First-principles data

| Compound | Case | Functional | Remark | Initial-state chemical shift of the In 1s binding energy from its mean in the defect-free film [eV] | Defect-induced initial-state shift in the In 1s binding energy of the same atom [eV] |
|---|---|---|---|---|---|
| InGaZnO4 in the amorphous phase | In atom (bonded to 5 O and 1 H; to 6 O without the defect; 2.21 Å from the defect) at an O vacancy holding two H (charge +2; as one H on metal and a hydroxyl; the missing O was bonded to 1 In and 2 Ga; nearest metals Ga at 1.9 Å, Ga at 2.1 Å, In at 2.3 Å, Zn at 2.9 Å and Zn at 3.1 Å) | r²SCAN | not checked against measurements; a learned potential made the glass; includes a lasting rearrangement of the glass; without the cell's charged background, about 0.2 eV higher per unit of positive charge; with the core hole its sign may differ | 0.44 | 0.40 |